DFT results

At the r2SCAN+rVV10 level, C8H10BLiO10 in P-1 shows an elastic constant (C44) of 4.4 GPa, an elastic constant (C55) of 3.4 GPa, an elastic constant (C66) of 8.7 GPa, an elastic constant (C14) of 0.2 GPa, an elastic constant (C15) of 1.6 GPa and an elastic constant (C16) of -3.6 GPa.
At the DFT-r2SCAN level, tetragonal Ga<sub>3</sub>Dy<sub>5</sub> in I4/mcm shows an elastic constant (C11) of 111 GPa, an elastic constant (C12) of 39.5 GPa, an elastic constant (C13) of 46.4 GPa, an elastic constant (C33) of 76.9 GPa, an elastic constant (C44) of 45.4 GPa and an elastic constant (C66) of 43.8 GPa.
According to DFT-r2SCAN, orthorhombic Ba<sub>2</sub>GeO<sub>4</sub> in Pnma has an elastic constant (C11) of 69.0 GPa, an elastic constant (C12) of 53.3 GPa, an elastic constant (C13) of 51.2 GPa, an elastic constant (C22) of 99.1 GPa, an elastic constant (C23) of 54.2 GPa and an elastic constant (C33) of 93.6 GPa.
According to DFT-r2SCAN, La3Ni13B2 in P6/mmm has an elastic constant (C11) of 238 GPa, an elastic constant (C12) of 106 GPa, an elastic constant (C13) of 100 GPa, an elastic constant (C33) of 271 GPa and an elastic constant (C44) of 65.0 GPa.
At the DFT-r2SCAN level, AgCuVO4 in Pnma shows an elastic constant (C11) of 152 GPa, an elastic constant (C12) of 69.1 GPa, an elastic constant (C13) of 71.8 GPa, an elastic constant (C22) of 152 GPa, an elastic constant (C23) of 71.6 GPa and an elastic constant (C33) of 141 GPa.
According to r2SCAN+U, monoclinic Fe<sub>3</sub>TeO<sub>8</sub> in P2 has an elastic constant (C46) of 29.3 GPa.
At the r2SCAN+rVV10 level, Sr2NiCu in P63/mmc shows an elastic constant (C11) of 64.4 GPa, an elastic constant (C12) of 26.4 GPa, an elastic constant (C13) of 11.1 GPa, an elastic constant (C33) of 37.8 GPa and an elastic constant (C44) of 5.3 GPa.
At the DFT-r2SCAN level, monoclinic Cu<sub>2</sub>Ni<sub>8</sub>Co in C2/m shows an elastic constant (C11) of 358 GPa, an elastic constant (C12) of 168 GPa, an elastic constant (C13) of 103 GPa, an elastic constant (C22) of 279 GPa, an elastic constant (C23) of 168 GPa and an elastic constant (C33) of 354 GPa.
At the DFT-r2SCAN level, orthorhombic Ga<sub>3</sub>Ir<sub>2</sub>Ru in Cmmm shows an elastic constant (C11) of 377 GPa, an elastic constant (C12) of 185 GPa, an elastic constant (C13) of 167 GPa, an elastic constant (C22) of 376 GPa, an elastic constant (C23) of 166 GPa and an elastic constant (C33) of 395 GPa.
According to DFT-r2SCAN, orthorhombic Co<sub>2</sub>CrScSb<sub>2</sub> in Pmn2<sub>1</sub> has an elastic constant (C11) of 176 GPa, an elastic constant (C12) of 57.1 GPa, an elastic constant (C13) of 56.6 GPa, an elastic constant (C22) of 178 GPa, an elastic constant (C23) of 46.8 GPa and an elastic constant (C33) of 195 GPa.
At the DFT-r2SCAN level, hexagonal Fe<sub>6</sub>Nb<sub>7</sub>B<sub>8</sub> in P6/m shows an elastic constant (C11) of 453 GPa, an elastic constant (C12) of 110 GPa, an elastic constant (C13) of 139 GPa, an elastic constant (C33) of 417 GPa and an elastic constant (C44) of 199 GPa.
According to DFT-r2SCAN, monoclinic Zn<sub>2</sub>MgTeO<sub>6</sub> in C2/c has an elastic constant (C46) of -17.2 GPa.